trisodium vanadate (I-42m), Mo_V, under +2.4% of biaxial strain in the (001) plane, 1 in 4
functional: PBE
total spin moment per cell: 1 μB
maximum local spin moment: 0.752 μB

NbMo3S8 (Pmm2), In substituting for Mo (site 1 of 3), 1 in 6
functional: PBE+D3(BJ)
remark: doubtful
average DOS within approximately ±0.4 eV of the Fermi level: 0.492 states/eV per atom